First-principles data

We ran transition-state theory on rev-vdW-DF2//r2SCAN+rVV10 on the reaction MoO2Cl2 → MoOCl2* + O* at a full inhibitor layer of butanethiol (bound by BuSH → C4H9S* + ½ H2; 7.0 per nm²), less one molecule per cell, on bare Rh(111) (0.99 nm² cell, gas at 10 Pa) (remark: not checked against measurements; an unconfirmed saddle; its electronic state is in doubt; r2SCAN+rVV10's magnetism here may be an artefact; the reference layer relaxed to a lower form; with estimated vibrations) and found that its log10 of the rate constant of the reaction from the adsorbed state in s⁻¹ (400 °C) is -2.2.

When the reaction Mo(PhEt)2 → Mo(PhEt)* + PhEt (Mo(PhEt)2 = bis(ethylbenzene)molybdenum) on OH- and NH-terminated β-Si3N4(0001) (6.0 OH/nm², 6.0 NH/nm²) (1.50 nm² cell, gas at 10 Pa) is calculated with transition-state theory on r2SCAN+rVV10 (remark: this method missed its lab check on sticking probabilities; a higher saddle may lie on the way; a lower path may exist; an upper limit; the slab has a lower form; with estimated vibrations), the Arrhenius activation energy of the reaction from the adsorbed state (250 °C) is 2.18 eV, the log10 of the prefactor of the reaction from the adsorbed state in s⁻¹ (250 °C) is 12.8, the log10 of the rate constant of the reaction from the adsorbed state in s⁻¹ (250 °C) is -8.2 and the log10 of the reaction probability per collision (250 °C) is -18.7.

When methoxo(methyl)bis(methylcyclopentadienyl)hafnium adsorbed on a full inhibitor layer of aniline (bound by aniline → C6H6N* + ½ H2; 2.7 per nm²) on W (110), bare (1.48 nm² cell) is calculated with rev-vdW-DF2//r2SCAN+rVV10 (remark: not checked against measurements), the molecular adsorption energy (negative if bound) is -0.86 eV.

We ran transition-state theory on optB88-vdW//r2SCAN+rVV10 on the reaction O-H* + Hf(NMe2)4 → O-Hf(NMe2)3* + HNMe2 (Hf(NMe2)4 = tetrakis(dimethylamido)hafnium) at a full inhibitor layer of 3-hexyne (bound by hexyne + H* → C6H11*; 2.8 per nm²), less one molecule per cell, on wurtzite-type CoO(0001) surface with a bridging OH coverage of 5.7 nm⁻² (model of the native oxide of Co) (1.40 nm² cell, gas at 10 Pa) (remark: not checked against measurements; from a constrained structure, not a true saddle; the top may be a constrained point on the way into the layer; this method nearly closes the oxide's gap; with estimated vibrations) and found that its Arrhenius activation energy of the reaction from the adsorbed state (250 °C) is 0.79 eV, its log10 of the rate constant of the reaction from the adsorbed state in s⁻¹ (250 °C) is 4.4, its log10 of the reverse rate constant in s⁻¹ (250 °C) is -0.4 and its log10 of the reaction probability per collision (250 °C) is -4.3.

We ran rev-vdW-DF2//r2SCAN+rVV10 on the reaction [C4H9S]* + WOCl4 → Cl* + [C4H9S]WOCl3* at a full inhibitor layer of butanethiol (bound by BuSH → C4H9S* + ½ H2; 5.6 per nm²), less one molecule per cell, on bare TiN(100) slab (1.78 nm² cell) (remark: not checked against measurements; other bonds change too; the reference layer relaxed to a lower form; the top may be a constrained point on the way into the layer) and found that its transition-state energy (relative to the separated reactants) is -0.19 eV.

We ran transition-state theory on optB88-vdW//r2SCAN+rVV10 on HfCl4 adsorbed on a full inhibitor layer of pyridine (bound by pyridine → pyridine*; 1.9 per nm²), less one molecule per cell, on disordered RuO2 layer on Ru(0001), with 3.8 OH per nm² (a model of ruthenium's native oxide) (1.57 nm² cell, gas at 10 Pa) (remark: not checked against measurements; a better pose may have been missed; its electronic state is in doubt; one patch of a glass that a learned potential made; with estimated vibrations) and found that its log10 of the equilibrium fractional coverage by the intact molecule, ignoring reactions (250 °C) is 0.0.

When the reaction C9H13O3Si* + H2 → SiPh(OMe)3 + H* at a full inhibitor layer of trimethoxy(phenyl)silane (bound by SiPh(OMe)3 → SiC9H13O3* + ½ H2; 1.3 per nm²) on Mo (110), bare (1.54 nm² cell, gas at 10 Pa) is calculated with transition-state theory on r2SCAN+rVV10 (remark: this method missed its lab check on layers' densities and losses), the Arrhenius activation energy of desorption of the gaseous product (250 °C) is 4.20 eV, the log10 of the prefactor of desorption of the gaseous product in s⁻¹ (250 °C) is 22.4 and the log10 of the rate constant of desorption of the gaseous product in s⁻¹ (250 °C) is -18.1.

We ran transition-state theory on rev-vdW-DF2//r2SCAN+rVV10 on the reaction [C2H5O]* + MoCl5 → Cl* + [C2H5O]MoCl4 at a full inhibitor layer of ethanol (bound by EtOH + OH* → C2H5O* + H2O; 3.4 per nm²) on amorphous WO3 with 4.1 OH per nm² (a model of tungsten's native oxide) (1.46 nm² cell, gas at 10 Pa) (remark: not checked against measurements; a higher saddle may lie on the way; an unconfirmed saddle; one patch of a glass that a learned potential made; with estimated vibrations) and found that its log10 of the net rate per site in s⁻¹, ignoring competing reactions (250 °C) is -10.5, its log10 of the net rate per site in s⁻¹, ignoring competing reactions (400 °C) is -8.2 and its log10 of the net rate per site in s⁻¹, ignoring competing reactions (550 °C) is -6.7.

When the reaction [C6H5N]H* + MoO2(acac)2 → [C6H5N]MoO2(acac)* + Hacac (MoO2(acac)2 = bis(acetylacetonato)dioxomolybdenum) at a full inhibitor layer of aniline (bound by aniline + OH* → C6H6N* + H2O; 4.5 per nm²) on amorphous Al2O3 with 7.2 OH per nm² (1.11 nm² cell, gas at 10 Pa) is calculated with transition-state theory on rev-vdW-DF2//r2SCAN+rVV10 (remark: not checked against measurements; crowded by its periodic images; from a constrained structure, not a true saddle; one patch of a glass that a learned potential made; the slab has a lower form; with estimated vibrations), the Arrhenius activation energy of the reaction from the adsorbed state (250 °C) is 4.77 eV and the log10 of the rate constant of the reaction from the adsorbed state in s⁻¹ (250 °C) is -35.8.

We ran transition-state theory on ωB97M-V//r2SCAN+rVV10 on the reaction [C6H6N]* + HfCpCl3 → Cl* + [C6H6N]Hf(C5H5)Cl2 (HfCpCl3 = trichloro(cyclopentadienyl)hafnium) at a full inhibitor layer of aniline (bound by aniline + OH* → C6H6N* + H2O; 4.2 per nm²) on a-HfO2 with a surface OH coverage of 6.7 per nm² (1.19 nm² cell, gas at 10 Pa) (remark: not checked against measurements; one patch of a glass that a learned potential made; with estimated vibrations) and found that its log10 of the net rate per site in s⁻¹, ignoring competing reactions (150 °C) is -9.0, its log10 of the net rate per site in s⁻¹, ignoring competing reactions (250 °C) is -7.8 and its log10 of the net rate per site in s⁻¹, ignoring competing reactions (350 °C) is -7.0.

We ran transition-state theory on HSE06-D3(BJ)//r2SCAN+rVV10 on H2 adsorbed on a full inhibitor layer of butylphosphonic acid (bound by BuPO3H2 + OH* → PC4H10O3* + H2O; 3.4 per nm²) on amorphous MoO3 slab with a surface OH density of 4.1 per nm², modeling the native oxide on molybdenum (1.46 nm² cell) (remark: r2SCAN+rVV10 missed its lab check on layers' densities and losses; one patch of a glass that a learned potential made; the reference surface relaxed to a lower form) and found that its log10 of the rate constant of molecular desorption in s⁻¹ (150 °C) is 12.7, its log10 of the rate constant of molecular desorption in s⁻¹ (250 °C) is 12.7, its log10 of the rate constant of molecular desorption in s⁻¹ (350 °C) is 12.7 and its log10 of the rate constant of molecular desorption in s⁻¹ (450 °C) is 12.7.

When the reaction Ru(dmpd)* + H2 → RuH(dmpd)* + H* (with that H on an atom that held the fragment) on Cu2O(100) with 5.6 bridging OH per nm² (a model of copper's native oxide), carrying the product of O-H* + Ru(dmpd)2 → O-Ru(dmpd)* + Hdmpd (1.43 nm² cell) is calculated with optB88-vdW//r2SCAN+rVV10 (remark: not checked against measurements; the precursor's own reaction is doubtful; the reference surface relaxed to a lower form), the reaction energy (from the separated reactants to the adsorbed products, with the surface annealed) is -0.17 eV.

We ran r2SCAN+rVV10 on the reaction O-H* + MoF6 → O-MoF5* + HF on rutile SnO2(110) terminated by 4.7 terminal and 4.7 bridging OH groups per nm² (1.29 nm² cell) (remark: other bonds change too; sensitive to the slab's thickness) and found that its H-F distance at the transition state (a bond that the reaction forms) is 1.01 Å, its Mo-O distance at the transition state (a bond that the reaction forms) is 1.75 Å, its O-H distance at the transition state (a bond that the reaction breaks) is 1.43 Å, its Mo-F distance at the transition state (a bond that the reaction breaks) is 2.82 Å, its lower bound on the transition state's imaginary frequency is 41 cm-1 and its zero-point correction to the transition-state energy (relative to the separated reactants) is -0.01 eV.

We ran r2SCAN+rVV10 on the reaction Mo(cht)(CO)3 → C10H7MoO3* + H* (by C-H scission, on the surface's metal atoms; Mo(cht)(CO)3 = tricarbonyl(cycloheptatriene)molybdenum) on clean c-TaN(100), distorted (1.54 nm² cell) (remark: this method missed its lab check on barriers; a structure isn't fully relaxed; its electronic state is in doubt; the adsorbed molecule has a nearly broken bond; the ideal slab's distortion is peculiar to this cell) and found that its activation barrier (from the adsorbed state) is 0.93 eV.

We ran r2SCAN+rVV10 on RuO4 adsorbed on a full inhibitor layer of isopropanol (bound by iPrOH → C3H7O* + ½ H2; 3.4 per nm²), less one molecule per cell, on Cu (111), bare (1.48 nm² cell) (remark: not checked against measurements; the inhibitors move aside, over an unknown barrier) and found that its molecular adsorption energy (negative if bound) is -3.75 eV.

We ran rev-vdW-DF2//r2SCAN+rVV10 on HfCl4 adsorbed on a full inhibitor layer of aniline (bound by aniline → aniline*; 1.3 per nm²) on Ir (111), bare (1.59 nm² cell) (remark: not checked against measurements) and found that its molecular adsorption energy (negative if bound) is -2.45 eV.

When the reaction CCTBA → Co2(CO)5(C6H10)* + CO* (CCTBA = dicobalt hexacarbonyl tert-butylacetylene) at a full inhibitor layer of aniline (bound by aniline → C6H6N* + ½ H2; 1.9 per nm²) on Ru (0001), bare (1.57 nm² cell, gas at 10 Pa) is calculated with transition-state theory on r2SCAN+rVV10 (remark: not checked against measurements; from a constrained structure, not a true saddle; the top may be a constrained point on the way into the layer; with estimated vibrations), the log10 of the prefactor of the reaction from the adsorbed state in s⁻¹ (250 °C) is 9.7, the log10 of the rate constant of the reaction from the adsorbed state in s⁻¹ (250 °C) is 11.3 and the log10 of the reaction probability per collision (250 °C) is 0.0.

When the reaction O-H* + MoO2(acac)2 → O-MoO2(acac)* + Hacac (MoO2(acac)2 = bis(acetylacetonato)dioxomolybdenum) on hydroxylated m-ZrO2(-111) surface (4.5 bridging OH/nm²) (1.33 nm² cell, gas at 10 Pa) is calculated with transition-state theory on optB88-vdW//r2SCAN+rVV10 (remark: not checked against measurements; with estimated vibrations), the Arrhenius activation energy of desorption of the gaseous product (250 °C) is 0.92 eV and the log10 of the rate constant of desorption of the gaseous product in s⁻¹ (250 °C) is 8.2.

We ran rev-vdW-DF2//r2SCAN+rVV10 on the reaction Mo(MeCp)(CO)2(NO) → Mo(MeCp)(CO)(NO)* + CO (Mo(MeCp)(CO)2(NO) = dicarbonyl(methylcyclopentadienyl)(nitrosyl)molybdenum) on a-Ta2O5 with a surface OH coverage of 4.7 per nm² (1.27 nm² cell) (remark: r2SCAN+rVV10 missed its lab check on barriers; one patch of a glass that a learned potential made; other bonds change too; the slab has a lower form) and found that its activation barrier (from the adsorbed state) is 1.48 eV and its transition-state energy (relative to the separated reactants) is 0.38 eV.

When the reaction O-H* + Ru(EtCp)(NC4H4) → O-Ru(NC4H4)* + EtCpH (Ru(EtCp)(NC4H4) = (ethylcyclopentadienyl)(pyrrolyl)ruthenium) on amorphous SiO2 with 4.1 OH per nm² (1.45 nm² cell, gas at 10 Pa) is calculated with transition-state theory on rev-vdW-DF2//r2SCAN+rVV10 (remark: this method missed its lab check on sticking probabilities; a lower path may exist; an upper limit; one patch of a glass that a learned potential made; the adsorbed and transition states count from slightly different forms of the surface; the reference surface relaxed to a lower form; the slab has a lower form), the log10 of the net rate per site in s⁻¹, ignoring competing reactions (150 °C) is -17.6, the log10 of the net rate per site in s⁻¹, ignoring competing reactions (250 °C) is -12.2, the log10 of the net rate per site in s⁻¹, ignoring competing reactions (350 °C) is -9.5 and the log10 of the net rate per site in s⁻¹, ignoring competing reactions (450 °C) is -7.7.

We ran transition-state theory on rev-vdW-DF2//r2SCAN+rVV10 on bis(ethylbenzene)molybdenum adsorbed on Co (0001), bare (1.47 nm² cell) (remark: this method missed its lab check on desorption; a structure isn't fully relaxed; the adsorbed molecule has a nearly broken bond) and found that its Arrhenius activation energy of molecular desorption (250 °C) is 1.70 eV, its log10 of the rate constant of molecular desorption in s⁻¹ (150 °C) is -2.8, its log10 of the rate constant of molecular desorption in s⁻¹ (250 °C) is 1.1, its log10 of the rate constant of molecular desorption in s⁻¹ (350 °C) is 3.7 and its log10 of the rate constant of molecular desorption in s⁻¹ (450 °C) is 5.5.

We ran transition-state theory on r2SCAN+rVV10 on the reaction Ru(CO)3(chd·H)* + H2 → RuH(CO)3* + chd·H2 on amorphous TiO2 with 4.1 OH per nm², carrying the product of O-H* + Ru(chd)(CO)3 → O-Ru(CO)3(chd·H)* (1.46 nm² cell, gas at 10 Pa) (remark: not checked against measurements; one patch of a glass that a learned potential made) and found that its Arrhenius activation energy of the reaction from the adsorbed state (250 °C) is 1.05 eV, its log10 of the prefactor of the reaction from the adsorbed state in s⁻¹ (250 °C) is 12.2, its log10 of the rate constant of the reaction from the adsorbed state in s⁻¹ (250 °C) is 2.1, its log10 of the reverse rate constant in s⁻¹ (250 °C) is 5.9, its Arrhenius activation energy of desorption of the gaseous product (250 °C) is 0.74 eV and its log10 of the prefactor of desorption of the gaseous product in s⁻¹ (250 °C) is 16.8.

We ran optB88-vdW//r2SCAN+rVV10 on the reaction MoOCl4 → MoOCl3* + Cl* (opening one of the surface's Si-Si bonds) on (110)-oriented silicon terminated with one hydrogen per topmost surface atom (1.25 nm² cell) (remark: r2SCAN+rVV10 missed its lab check on barriers; a higher saddle may lie on the way; a spin crossing wasn't calculated; an approximate top, which may be no true saddle; its electronic state is in doubt) and found that its transition-state energy (relative to the separated reactants) is 0.94 eV.

When bis(acetylacetonato)dicarbonylruthenium adsorbed on bare Pt(111) (1.67 nm² cell) is calculated with transition-state theory on r2SCAN+rVV10 (remark: the adsorbed molecule has a nearly broken bond), the Arrhenius activation energy of molecular desorption (250 °C) is 3.08 eV, the log10 of the prefactor of molecular desorption in s⁻¹ (250 °C) is 21.2, the log10 of the rate constant of molecular desorption in s⁻¹ (150 °C) is -15.5, the log10 of the rate constant of molecular desorption in s⁻¹ (250 °C) is -8.5, the log10 of the rate constant of molecular desorption in s⁻¹ (350 °C) is -3.7 and the log10 of the rate constant of molecular desorption in s⁻¹ (450 °C) is -0.3.